DFT results

a-In–Ga–Zn–O with cation ratio In:Ga:Zn = 2:3:1, O atom (bonded to 2 In and 1 Ga; 3.16 Å from the defect) at an O vacancy (charge 0; the missing O was bonded to 1 In, 2 Ga and 1 Zn; nearest metals In at 1.6 Å, Ga at 1.7 Å, Ga at 2.3 Å, Zn at 2.8 Å and Ga at 3.4 Å)
functional: r²SCAN
remark: such values missed their lab check; a learned potential made the glass
quadrupole coupling C_Q of ¹⁷O: 4.68 MHz
field-gradient asymmetry η: 0.31

amorphous ternary oxide containing gallium and zinc in a mole ratio of 5 to 1, O atom (bonded to 2 Ga and 1 Zn; to 3 Ga and 1 Zn without the defect; 3.68 Å from the defect) at interstitial H (charge -1; as a hydroxyl; nearest metals Ga at 2.3 Å, Ga at 2.6 Å, Ga at 2.7 Å, Zn at 3.0 Å and Ga at 3.2 Å)
functional: r²SCAN
remark: such values missed their lab check; a learned potential made the glass; metals trap two of the electrons; includes a lasting rearrangement of the glass
quadrupole coupling C_Q of ¹⁷O: 5.13 MHz
field-gradient asymmetry η: 0.52

amorphous ternary oxide containing indium and zinc in a mole ratio of 1 to 5, O atom (bonded to 3 In and 1 Zn; 3.86 Å from the defect) at an O vacancy with one H 3.5 Å away (charge -1; as H on metal; the missing O was bonded to 1 In and 3 Zn; the metals nearest to the vacant site are In at 1.6 Å, Zn at 1.9 Å, Zn at 2.6 Å, Zn at 2.6 Å and Zn at 3.0 Å)
functional: LAK on r2SCAN geometries
remark: such values missed their lab check; a learned potential made the glass; metals trap two of the electrons, and in HSE06 such forms are almost never as stable as charge +1; includes a lasting rearrangement of the glass
quadrupole coupling C_Q of ¹⁷O: 1.87 MHz

amorphous ternary oxide containing indium and gallium in a mole ratio of 1 to 5, O atom (bonded to 3 Ga; 3.56 Å from the defect) at interstitial H (charge -1; as a hydroxyl; nearest metals Ga at 2.4 Å, Ga at 2.5 Å, Ga at 2.5 Å, Ga at 2.7 Å and Ga at 2.8 Å)
functional: HSE06 on r2SCAN geometries
remark: such values missed their lab check; a learned potential made the glass; metals trap two of the electrons, and in HSE06 such forms are almost never as stable as charge +1; the sign means little, as η is near 1
quadrupole coupling C_Q of ¹⁷O: 4.91 MHz

amorphous ternary oxide containing gallium and zinc in a mole ratio of 2 to 1, O atom (bonded to 2 Ga and 1 Zn at 1.83 to 1.99 Å), no defects, quench #6
functional: LAK on r2SCAN geometries
remark: such values missed their lab check; a learned potential made the glass
quadrupole coupling C_Q of ¹⁷O: 5.53 MHz

amorphous In-Ga oxide (In:Ga = 2:1), O atom (bonded to 3 In and 1 Ga at 2.08 to 2.27 Å), defect-free, quenched sample 6
functional: r2SCAN with semicore states
remark: such values missed their lab check; a learned potential made the glass
quadrupole coupling C_Q of ¹⁷O: 2.19 MHz

a-In–Ga–Zn–O with cation ratio In:Ga:Zn = 1:2:1, O atom (bonded to 2 Ga and 2 Zn at 1.83 to 2.36 Å), no defects, quench #7
functional: LAK on r2SCAN geometries
remark: such values missed their lab check; a learned potential made the glass; the sign means little, as η is near 1
quadrupole coupling C_Q of ¹⁷O: 3.37 MHz

amorphous ternary oxide containing indium and gallium in a mole ratio of 1 to 2, O atom (bonded to 1 In and 2 Ga; 2.89 Å from the defect) at an O vacancy (charge 0; the missing O was bonded to 2 Ga; nearest metals Ga at 1.6 Å, Ga at 1.7 Å, Ga at 2.6 Å, In at 3.3 Å and In at 3.5 Å)
functional: r²SCAN
remark: such values missed their lab check; a learned potential made the glass
quadrupole coupling C_Q of ¹⁷O: 5.11 MHz
field-gradient asymmetry η: 0.47

amorphous In-Zn oxide (In:Zn = 2:1), O atom (bonded to 4 In; 3.93 Å from the defect) at interstitial H (charge +1; as a hydroxyl; nearest metals Zn at 2.3 Å, Zn at 2.4 Å, In at 2.7 Å, Zn at 2.9 Å and In at 2.9 Å)
functional: LAK on r2SCAN geometries
remark: such values missed their lab check; a learned potential made the glass
quadrupole coupling C_Q of ¹⁷O: -2.30 MHz

amorphous ternary oxide containing gallium and zinc in a mole ratio of 1 to 1, O atom (bonded to 1 Ga and 3 Zn; 3.15 Å from the defect) at interstitial H (charge +1; as a hydroxyl; nearest metals Zn at 2.3 Å, Zn at 2.3 Å, Ga at 2.4 Å, Zn at 2.5 Å and Ga at 3.0 Å)
functional: HSE06 on r2SCAN geometries
remark: such values missed their lab check; a learned potential made the glass
quadrupole coupling C_Q of ¹⁷O: 2.82 MHz

amorphous InGaZnO4 (cooled at 270 K/ps), O atom (bonded to 1 In and 2 Ga; 3.90 Å from the defect) at an O vacancy with one H 3.5 Å away (charge -1; as H on metal; the missing O was bonded to 1 In and 3 Zn; the metals nearest to the vacant site are In at 1.6 Å, In at 1.8 Å, Zn at 2.0 Å, Zn at 3.6 Å and In at 3.9 Å)
functional: HSE06 on r2SCAN geometries
remark: such values missed their lab check; a learned potential made the glass; metals trap two of the electrons, and in HSE06 such forms are almost never as stable as charge +1; includes a lasting rearrangement of the glass
quadrupole coupling C_Q of ¹⁷O: 5.45 MHz

amorphous In-Ga-Zn oxide (In:Ga:Zn = 3:2:1), O atom (bonded to 1 In and 2 Ga at 1.83 to 2.13 Å), defect-free, quenched sample 6
functional: LAK on r2SCAN geometries
remark: such values missed their lab check; a learned potential made the glass
quadrupole coupling C_Q of ¹⁷O: 5.32 MHz